First-principles data

rubidium bismuth oxide (RbBiO2) (space group C2/c, no. 15) | DD-r²SCANH with spin-orbit coupling | DD-r²SCANH direct–fundamental gap difference Eg,dir − Eg: 0.00 eV
Sr3Ge2Sb4 (space group P21/c) | DD-r²SCANH with spin-orbit coupling | DD-r²SCANH direct–fundamental gap difference Eg,dir − Eg: 0.05 eV
alpha-La2S3 | DD-r²SCANH with spin-orbit coupling | DD-r²SCANH direct–fundamental gap difference Eg,dir − Eg: 0.00 eV
HAsO2 (space group Pna21, no. 33) | DD-r²SCANH with spin-orbit coupling | DD-r²SCANH direct–fundamental gap difference Eg,dir − Eg: 0.06 eV